| Crystal | Space group | System | Functional | Remark | Result |
|---|---|---|---|---|---|
| HfZrO$_{4}$ | Pc | S substituting for O, at an O site coordinated by 2 Hf and 1 Zr (mean distance 2.11 Å), magnetic moment 0 μB in charge state +2 and 1 μB in charge state +1, metastable configuration in charge state +1 | HISS | a lower electronic state was found; one charge is never the lowest (negative U); the carrier changes its orbital on the way; one vibration describes it poorly; the host also self-traps holes; such barriers missed their lab check, and real ones can be far lower | classical capture barrier from the configuration-coordinate curves (hole capture at charge +1) 0.00 eV; Marcus capture barrier (hole capture at charge +1) 0.00 eV |
| IrSi | Pnma | interstitial Ru atom | r²SCAN | not checked against measurements | solution energy (against bulk Ru) 2.30 eV |
| As_Ga substitutional defect near the Al$_{2}$O$_{3}$/In$_{0.5}$Ga$_{0.5}$As(110) interface | - | in In$_{0.5}$Ga$_{0.5}$As, 9.1 Å off interface 2, lower face (110) of In$_{0.5}$Ga$_{0.5}$As against Al$_{2}$O$_{3}$, bonded to 4 As | HSE | one site in one model | net spin moment (charge state +2) 0.00 μB; length of the As atom's shortest bond, to As (charge state +2) 2.468 Å; intrinsic atomic orbital (IAO) charge of the As atom (charge state +2) 0.33 e |
| Pt2Al3 | P-3m1 | free-standing 0.52 nm thick (0001) film, 5 atomic layers, both faces Al-terminated and cut 0.97 Å above the next Pt layer, 300 K, current along [11-20] | RPBE on rescaled r2SCAN geometries | not checked against measurements | ballistic conductance per width 4.39 G₀/nm; ballistic conductance per cross-sectional area 0.646 ×10¹⁵ S/m²; ratio to the bulk's ballistic conductance per area 1.36; ratio to the bulk's conductivity (at the same constant relaxation time) 1.17 |
| siloxane-bridged α-quartz SiO$_{2}$(0001), bare | - | surface O atom (bonded to 2 Si, and to Al of the adsorbate; 0.1 Å above the adsorbate-free surface's top heavy atom) beside intact adsorbed AlMe2(OiPr), surface coverage 0.70 nm⁻² | PBEsol ΔSCF on r2SCAN+rVV10 geometries | its lab check passed, but had no case like this | core-level O 1s binding energy (from the vacuum level of the adsorbate-free surface, calibrated to one measured line) 538.98 eV; core-level O 1s binding-energy shift (relative to the substrate's own line) 0.69 eV |
| tetragonal P42/nmc phase of HfO$_{2}$ with Ca on 3.12% of the cation sublattice, 1.56% of O sites vacant for charge compensation and a further 3.12% vacant without compensation | - | σ = 0, single SQS configuration, Hf$_{31}$CaO$_{61}$ | r2SCAN+rVV10 | this method missed its lab check; the tetragonal cell is distorted, and is tetragonal only on average | energy relative to the polar Pca21 phase 47.5 meV per formula unit |
| bare m-HfO$_{2}$(001) surface | - | Cl atom (bonded to Hf) of intact adsorbed HfCl4, surface coverage 0.95 nm⁻² | r2SCAN ΔSCF on r2SCAN+rVV10 geometries | not checked against measurements; the surface is metastable, as it has a lower form; partly dissociated, with a bond stretched by over 18%; a bond of the surface opens | core-level Cl 2p3/2 binding-energy shift (relative to Cl bonded to Hf in gaseous HfCl4) -2.38 eV; initial-state part of the Cl 2p3/2 shift (relative to Cl bonded to Hf in gaseous HfCl4) -1.31 eV; final-state (screening) part of the Cl 2p3/2 shift (relative to Cl bonded to Hf in gaseous HfCl4) -1.07 eV |
| non-crystalline In–Ga–Zn oxide with [In]:[Ga]:[Zn] = 3:1:2 | - | In atom (bonded to 6 O; 3.51 Å from the defect) at an O vacancy holding one H (charge -1; as H on metal; the missing O was bonded to 1 In and 3 Zn; nearest metals Zn at 1.7 Å, Zn at 1.9 Å, In at 2.0 Å, Zn at 2.1 Å and Zn at 3.3 Å) | r²SCAN | such values missed their lab check, which had only other elements; a learned potential made the glass; it may ionize in a larger cell; metals trap two of the electrons, and in HSE06 such forms are almost never as stable as charge +1 | quadrupole coupling C_Q of ¹¹⁵In -340 MHz; field-gradient asymmetry η 0.58 |
| reaction Al(N(CH3)2)2(dmap)* → Al(N(CH3)2)2* + dmap* on Al-terminated NiAl(100) | - | dmap: 1-dimethylamino-2-propoxide | rev-vdW-DF2 | this method puts whole depositions too far uphill | reaction energy (each species adsorbed separately) -0.36 eV |
| orthorhombic GeSe | - | Re substituting for Ge | r2SCAN+rVV10 | this charge state isn't settled | distance from the Re atom to its nearest neighbour, Se (charge +1) 2.50 Å; displacement of the Re atom from the lattice site (charge +1) 0.92 Å; distance from the Re atom to its nearest neighbour, Ge (charge 0) 2.49 Å; displacement of the Re atom from the lattice site (charge 0) 1.00 Å; distance from the Re atom to its nearest neighbour, Ge (charge -1) 2.48 Å; displacement of the Re atom from the lattice site (charge -1) 0.96 Å |
| Pd_1 on Rh(111) | - | - | RPBE | the same calculation in r2SCAN+rVV10 missed its lab check on metal adatoms | adsorption energy from the free atom (negative if bound) -2.685 eV |
| *(CH$_{3}$)$_{3}$CNH$_{2}$ → *CH$_{3}$C(CH$_{2}$)(CH$_{3}$)NH$_{2}$ + *H on CO*-precovered Ir(111), 7.8 CO* nm⁻² | - | slab area 1.03 × 10⁻¹⁴ cm² per cell | r2SCAN+rVV10//rev-vdW-DF2 | the same calculation in rev-vdW-DF2 missed its lab check on clean surfaces' barriers; the layer rearranges into a higher form than its reference, and a lower one may exist | activation barrier from the adsorbed reactant 1.12 eV; energy of the transition state relative to the gas-phase reactant -0.05 eV; energy of the transition state less that on the clean surface, both relative to the gas 1.22 eV |
| Ge–Si bond cleavage in GeH(OH)$_{2}$-SiH$_{3}$ (SiGe cluster model) by HF$_{2}$⁻ and NH$_{4}$⁺ in aqueous solution | - | 3 more waters included explicitly, 1 mol dm⁻³ etchant with its components already associated, proceeds associatively | ωB97M-V/SMD//B3LYP-D4 | this method missed its lab check | electronic energy of the reactant complex relative to the separated reactants -48.0 kJ/mol; electronic energy of the first intermediate relative to the separated reactants (adduct) -24.4 kJ/mol; electronic energy of the second transition state relative to the separated reactants (Ge-Si breaks) 88.4 kJ/mol; electronic energy of the second intermediate relative to the separated reactants (with the bond broken and a new group on the center) 84.9 kJ/mol; electronic energy of the third transition state relative to the separated reactants (2 H transfers) 94.1 kJ/mol; electronic energy of the product complex relative to the separated reactants -91.6 kJ/mol |
| gaseous SiHCl2I | - | name: dichloroiodosilane | G0W0@ωB97X-D3(BJ)//ωB97X-D3(BJ) | - | binding energy of occupied level 7 (counted from the highest, with levels of like energy grouped) 14.7 eV; binding energy of occupied level 8 (counted from the highest, with levels of like energy grouped) 18.0 eV |
| layered hexagonal (held flat) GaN with Ca on 16.7% of the cation sites and Sn on 16.7% of the cation sites | - | stress-free, one quasi-random Ga32Ca8Sn8N48 cell | LDA | not checked against measurements | lattice constant a 3.465 Å; lattice constant c 4.647 Å |
| rutile GeO$_{2}$ | P4$_{2}$/mnm | N–N defect pair (N$_{O}$–N$_{O}$), charge 0, spin 1, about C2h symmetry, nucleus: Ge with 5 O at 1.88 to 1.89 Å and 1 N at 1.94 Å, 1.94 Å from the atom with the most spin, mean of 2 alike | HSE | the isotropic part lacks core polarization | isotropic ⁷³Ge hyperfine coupling a 7.50 MHz; axial ⁷³Ge hyperfine coupling b (A∥ = a + 2b) 0.22 MHz |
| the gas-phase protolysis GeCl(NH2)3 + NH3 → Ge(NH2)4 + HCl | - | - | PBE0-D3(BJ)//ωB97X-D3(BJ) | the same calculation in ωB97M-V missed its lab check on activation energies | transition-state enthalpy at 298 K (relative to the separated reactants, singlet path, step 1 of 2) 16.8 kJ/mol |
| clean AlN(10-10) surface | - | surface Al atom (bonded to 3 N, and to F of the adsorbate; 0.2 Å above the adsorbate-free surface's top heavy atom) beside reacted MoF6 (split into F4Mo (on Al and N) and 2 × F (on Al)), surface coverage 1.08 nm⁻² | r2SCAN ΔSCF on r2SCAN+rVV10 geometries | its lab check passed, but had no case like this; its calibration, in a metal, may not carry over; other products may be lower | core-level Al 2p3/2 binding energy (from the vacuum level of the adsorbate-free surface, calibrated to one measured line) 77.34 eV |
| GeF$_{3}$-NHGe(OH)$_{3}$ + HF$_{2}$⁻ reaction in water (Ge–N cleavage, cluster model of an oxidized Ge nitride surface) | - | 3 additional explicit H₂O, etchant at 1 mol L⁻¹, associative reaction path | PBE0-D3(BJ)/SMD//B3LYP-D4 | this method missed its lab check | Gibbs energy of the reactant complex relative to the separated reactants (25 °C) 8.7 kJ/mol; Gibbs energy of the first transition state relative to the separated reactants (Ge-O forms, 25 °C) 13.9 kJ/mol; Gibbs energy of the first intermediate relative to the separated reactants (adduct, 25 °C) -26.4 kJ/mol; Gibbs energy of the second intermediate relative to the separated reactants (adduct, 25 °C) -24.3 kJ/mol; Gibbs energy of the third transition state relative to the separated reactants (2 H transfers, 25 °C) -24.0 kJ/mol; Gibbs energy of the third intermediate relative to the separated reactants (adduct, 25 °C) -31.8 kJ/mol |
| Si-O bond breaking by H$_{3}$PO$_{4}$(aq) in SiO$_{2}$ modeled as a Si(OH)F$_{2}$-OSiH$_{3}$ cluster | - | 6 additional explicit H₂O, etchant at 1 mol L⁻¹, associative reaction path | ωB97M-V/SMD//B3LYP-D4 | this method missed its lab check; the change with temperature is unreliable | Gibbs energy barrier at 80 °C (largest rise from the reactants or any minimum reached first) 68.8 kJ/mol; log10 of the Eyring rate per bond in s⁻¹ (80 °C, 1 mol/L of etchant) 2.7; Gibbs energy barrier at 160 °C (largest rise from the reactants or any minimum reached first) 85.4 kJ/mol; log10 of the Eyring rate per bond in s⁻¹ (160 °C, 1 mol/L of etchant) 2.7 |
| shorted FeCAP made of (001)-oriented Pca21 Hf$_{0.5}$Zr$_{0.5}$O$_{2}$ and (111)-oriented, nitrogen-terminated TiN electrodes | - | abrupt-interface monodomain model, ordered alloy 8 cation planes thick, TiN (rock salt) epitaxially strained to the film, P vs. cubic fluorite, added O coverage of 1/2 per outermost cation at the upper interface, P toward the lower interface | LDA on r2SCAN+rVV10 geometries | the same calculation in HSE06 missed its lab check; an electrode reconstructed | electron barrier (interface that the polarization points away from) 2.79 eV; electron barrier (interface that the polarization points toward) 3.95 eV; hole barrier (interface that the polarization points away from) 1.24 eV; hole barrier (interface that the polarization points toward) 0.08 eV |
| O vacancy with added 2 H near the interface of SiO2 on Si(001) (model 3) | - | 5.6 Å deep in a-SiO$_{2}$, measured from interface 1 | r²SCAN | one site in one model; one charge is only metastable; the passivant doesn't stay bonded at the defect; includes a wider rearrangement of the stack; its rebonding leaves an atom further out short of a bond; the defect moves or rebonds away from this site; the same calculation in HSE06 missed its lab check | transition level above valence band of Si (+4/0) -1.65 eV |
| amorphous In-Zn oxide (In:Zn = 2:1) | - | In atom (bonded to 6 O; 3.94 Å from the defect) at an O vacancy holding one H (charge -1; as H on metal; the missing O was bonded to 3 In and 1 Zn; nearest metals In at 1.8 Å, In at 2.3 Å, Zn at 2.7 Å, In at 3.7 Å and In at 3.8 Å) | r²SCAN | such values missed their lab check, which had only other elements; a learned potential made the glass; it may ionize in a larger cell; metals trap two of the electrons, and in HSE06 such forms are almost never as stable as charge +1 | quadrupole coupling C_Q of ¹¹⁵In 137 MHz; field-gradient asymmetry η 0.71 |
| layered hexagonal (held flat) GaN with Be on 12.5% of the cation sites and Ti on 12.5% of the cation sites | - | stress-free, one quasi-random Ga36Be6Ti6N48 cell | GGA-PBEsol | not checked against measurements | lattice constant a 3.268 Å; lattice constant c 4.675 Å |
| clean Al(111) | - | reaction Ta(NMe2)5 → Ta(NMe2)4* + NMe2* (dissociative adsorption), slab model with a 1.10 nm² lateral cell | rev-vdW-DF2//r2SCAN+rVV10 | not checked against measurements | adsorption energy before reaction (negative if bound) -0.84 eV; reaction energy (from the separated reactants to the product, at the best site found) -0.77 eV |
| clean 4H-SiC(11-20) surface | - | surface C atom (bonded to 3 Si, and to C of the adsorbate; level with the adsorbate-free surface's top heavy atom) beside reacted acetic acid (split into C2H3O2 (on C and Si) and H (on C)), surface coverage 0.93 nm⁻² | HSE06 ΔSCF on r2SCAN+rVV10 geometries | other products may be lower | core-level C 1s binding energy (from the vacuum level of the adsorbate-free surface, calibrated to one measured line) 289.17 eV; core-level C 1s binding-energy shift (relative to the substrate's own line) 1.28 eV |
| the aqueous oxidation of the Si-Si bond of SiH3-SiH3 (a cluster model of silicon) by Cl2 | - | 3 further explicit waters, etchant at 1 mol/L, one-step oxidation | ωB97M-V/C-PCM//B3LYP-D4 | this method missed its lab check | Gibbs energy barrier at 25 °C (largest rise from the reactants or any minimum reached first) 101.3 kJ/mol; log10 of the Eyring rate per bond in s⁻¹ (25 °C, 1 mol/L of etchant) -5.0 |
| GaP | - | Sn substituting for P, charge +1, spin 1, about C3v symmetry, nucleus: P with 4 Ga at 2.35 to 2.36 Å, 7.72 Å from the atom with the most spin, mean of 6 alike | PBEsol on HSE06 geometries | the ground state is unsure | net spin on the atom (in its Voronoi cell) 0.024 electrons |
| gas-phase ligand exchange Rh(hfac)(CO)$_{2}$ + AlH(CH$_{3}$)$_{2}$ → RhH(CO)$_{2}$ + Al(hfac)(CH$_{3}$)$_{2}$ | - | hfac: hexafluoroacetylacetonate | PBE0-D3(BJ)//ωB97X-D3(BJ) | not checked against measurements | transition-state enthalpy at 298 K (relative to the separated reactants, singlet path, step 2 of 2) -120.1 kJ/mol |
| NiF$_{2}$(110) | - | reaction Ni(HCOO)* + F* + HCOOH(g) → Ni(HCOO)2* + HF(g) at a top Ni atom (originally bonded to 5 F), periodic surface cell, 1.20 nm² in area | HSE06-D3(BJ)//r2SCAN+rVV10 | not checked against measurements | reaction energy of the ligand's uptake -0.25 eV |
| monolayer of WSe2 | - | one impact of a neutral 15 eV Ar atom, incident along the normal, aimed at a point 0.1 Å from the highest atom, which is Se, on a line that passes 0.10 Å from Se at the top and 1.81 Å from W 1.7 Å below the top, slab at 0 K, depths below the host's highest atom, negative above it | r2SCAN molecular dynamics | one trajectory, not a mean | distance from the projectile to its nearest atom (at 68.4 fs) 3.57 Å; distance from the projectile to its nearest atom (at 86.9 fs) 3.92 Å; distance from the projectile to its nearest atom (at 105.4 fs) 4.14 Å |
| rock-salt SrO with 2 Mg for Sr in 16 formula units | - | one quasi-random cell, stress-free, space group Cm, pseudocubic axes a ≤ b ≤ c | r2SCAN+rVV10 | not checked against measurements | lattice constant a 5.040 Å; lattice constant b 5.080 Å; lattice constant c 5.080 Å; volume per formula unit 32.52 Å³; largest deviation of a cell angle from 90° 0.1 degrees |